LuGaB2O6 in R-3, +3% biaxial strain parallel to (0001), zero out-of-plane strain by r2SCAN → conduction-band effective mass 0.56 m_e
rubidium bromide in R3m by HSE06 → conduction-band effective mass 0.39 m_e
CuAgAl2S3Te in Cm by MS2 → conduction-band effective mass 0.23 m_e
lead tin telluride (Pb3SnTe4) in C2/m by r2SCAN (remark: doubtful) → conduction-band effective mass 0.15 m_e
Ga3Se2S in P3m1, (0001) plane strained biaxially by +1.5% by r2SCAN+D3(BJ) → conduction-band effective mass 0.19 m_e
C5FeO5 in C2/c, P = 6 GPa by r2SCAN+D3(BJ) → conduction-band effective mass 3.59 m_e
sodium cadmium arsenide (Na4CdAs2) in R-3m by GLLB-SC → conduction-band effective mass 0.21 m_e
Cd5ZnSSe5 in P3m1 by TM → conduction-band effective mass 0.09 m_e
tin(II) sulfide, two-dimensional structure, keeping the SnSe lattice by r2SCAN (remark: doubtful: it relaxed to a cell whose proportions differ from the given one's by over 8%) → conduction-band effective mass 0.26 m_e
tin bismuth sulfide (SnBi4S7) in Cm, -1.5% uniaxial strain parallel to [100] by r2SCAN → conduction-band effective mass 0.26 m_e
cesium copper fluoride (CsCuF6) in R-3 by LMBJ (remark: doubtful) → conduction-band effective mass 8.96 m_e
tin zirconium oxide (SnZrO3) in Amm2 by TASK → conduction-band effective mass 0.39 m_e
C3H5N9 in P-1, +1.5% biaxial strain in the (001) plane by HSEsol → conduction-band effective mass 2.09 m_e
lithium hydrogen sulfide in Pmc2_1 by GLLB-SC → conduction-band effective mass 0.54 m_e
barium silver gold oxide (Ba4AgAuO6) in Cmcm, P = 5 GPa by PBEsol → conduction-band effective mass 0.95 m_e
copper mercury titanium sulfide (Cu2HgTiS4) in I-42m, +0.75% uniaxial strain parallel to [100] by PBEsol → conduction-band effective mass 0.64 m_e